DFT results

Within r2SCAN on r2SCAN+rVV10 geometries, a surface Ir atom (bonded to 9 Ir, and to O of the adsorbate; 0.1 Å above the adsorbate-free surface's top heavy atom) beside reacted HCHO (split into CHO (on Ir) and H (on Ir)) on clean Ir(111) (adsorption density 0.98 nm⁻²) (remark: other products may be lower) is found to have a Bader charge of Ir (ground state) of 0.18 e and a Bader charge of Ir (with the core hole, counting its charge) of 0.01 e.